Simulation summary

| crystal | symmetry | system | theory | result |
|---|---|---|---|---|
| ScWN3 | P21/m | (001) surface, terminated by N over W | DFT-r2SCAN | outward displacement of the outermost N atoms relative to the slab centre 0.04 Å |
| TaVO5 | Pnma | (101) surface, terminated by O over 2 O and V | DFT-r2SCAN | outward displacement of the outermost O atoms relative to the slab centre 0.10 Å |
| BaAu2GeTe4 | I222 | (010) surface, ending in 2 Te over BaAu2Ge | r²SCAN+rVV10 | outward displacement of the outermost Te atoms relative to the slab centre 0.11 Å |
| LiLa4NiO8 | Cmmm | (110) surface, terminated by a half layer of Li over La | r²SCAN+U | outward displacement of the outermost Li atoms relative to the slab centre -0.33 Å |
| Cu5Cr2O10 | P-1 | (010) surface, terminated by O (out of CuO) over O (out of CrO), Cr (out of CrO), O, Cu (out of CuO) and O | DFT-r2SCAN | outward displacement of the outermost O atoms relative to the slab centre 0.01 Å |
| Rh3ZnIn3 | R-3m | (01-12) surface, terminated by a half layer of RhZnIn over Rh2In2 | DFT-r2SCAN | outward displacement of the outermost Rh atoms relative to the slab centre -0.29 Å; outward displacement of the outermost Zn atoms relative to the slab centre -0.41 Å; outward displacement of the outermost In atoms relative to the slab centre 0.08 Å |
| LaInTeO6 | P-31c | (10-10) surface, terminated by In (out of InTeO2) over 2 O, TeO2 (out of InTeO2) and 2 O | DFT-r2SCAN | outward displacement of the outermost In atoms relative to the slab centre -0.27 Å |
| CoPd3Cu2 | P4/mmm | (100) surface, terminated by a half layer of Pd over CoCu2 | DFT-r2SCAN | outward displacement of the outermost Pd atoms relative to the slab centre -0.04 Å |
| Ca2P2S6 | P21/c | (011) surface, terminated by CaS over 4 S | DFT-r2SCAN | outward displacement of the outermost Ca atoms relative to the slab centre -0.60 Å; outward displacement of the outermost S atoms relative to the slab centre 0.06 Å |
| MnHfO3 | R-3 | (10-17) surface, terminated by O over Mn, O and HfO | r²SCAN+U | outward displacement of the outermost O atoms relative to the slab centre -0.13 Å |
| AuGa | Pnma | (100) surface, ending in Ga over 2 Au | DFT-r2SCAN | outward displacement of the outermost Ga atoms relative to the slab centre -0.13 Å |
| Ca5AuZn2 | I4/mcm | (001) surface, terminated by a half layer of Au over 2 Ca | DFT-r2SCAN | outward displacement of the outermost Au atoms relative to the slab centre -0.99 Å |